{"compound": "CuTlTe2", "space_group": "I-42d, No. 122", "method": "DFT-PBEsol", "remark": "without LO-TO splitting", "ω_max(Γ) [1/cm]": 183}
{"compound": "Cs2CaS2", "space_group": "Ibam, No. 72", "method": "DFT-PBEsol", "maximum zone-centre vibrational frequency of the computational cell [1/cm]": 309.1}
{"compound": "Cu", "space_group": "Fm-3m", "system": "+2% uniaxial strain along [001]", "method": "DFT-HSE06", "calculated Eg [eV]": 0.00, "lab value": "unstrained Cu (Fm-3m): band gap 0 eV (a metal, no gap)"}
{"compound": "Sr2ZnO3", "space_group": "Immm, No. 71", "method": "rigid-ion Morse (force field)", "cell volume per atom [Å³/atom]": 14.4}